{"formula": "Bi2CoFeO6", "sg": "Pmc2_1", "xc": "r2SCAN+U", "V/N [Å^3/atom]": 13}
{"formula": "RbSmTe2", "sg": "R-3m", "xc": "GGA-PBE", "remark": "4f moments left out", "total magnetic moment per atom [μ_B/atom]": 0.0}
{"formula": "double perovskite AgBr6Cs2In", "sg": "Fm-3m", "xc": "an optimally tuned hybrid (PBE-based)", "tuned short-range Fock exchange fraction α [%]": 43.3, "spread of the WF selected for tuning [Å²]": 1.91}
{"formula": "Ir4Li3Rh5", "sg": "Imm2", "xc": "GGA-PBE", "ΔEf [eV/atom]": -0.2}
{"formula": "CeF6K2", "sg": "P-3m1", "xc": "r²SCAN", "total magnetic moment per atom [μ_B/atom]": 0.0}
{"formula": "ISTl3", "sg": "P4/nmm", "xc": "rev-vdW-DF2", "ΔEf [eV/atom]": -0.3}
{"formula": "AlCuLi4Se4", "sg": "P-1", "xc": "r2SCAN+rVV10", "calculated density [g/cm³]": 3.90, "ΔE vs. competing phases [meV/atom]": 21, "E_coh [eV/atom]": 3.66}
{"formula": "Br4I2MoSc", "sg": "Pmma", "xc": "r2SCAN+rVV10", "V/N [Å^3/atom]": 33}
{"formula": "Ag5F12Li2", "sg": "P-1", "xc": "r²SCAN", "total magnetic moment per atom [μ_B/atom]": 0.0}
{"formula": "Na2O7Si3", "sg": "C2/c", "xc": "HSE", "calculated electronic band gap [eV]": 6.8}
{"formula": "Au2Bi6U", "sg": "R-3m", "xc": "r²SCAN", "calculated density [g/cm³]": 10.76, "ΔE vs. competing phases [meV/atom]": 41, "E_coh [eV/atom]": 3.01, "DOS(EF) [per eV per atom]": 0.41}
{"formula": "NiP4Si3", "sg": "Pmn2_1", "xc": "GGA-PBE", "calculated density [g/cm³]": 3.13, "ΔE vs. competing phases [meV/atom]": 12, "E_coh [eV/atom]": 4.30}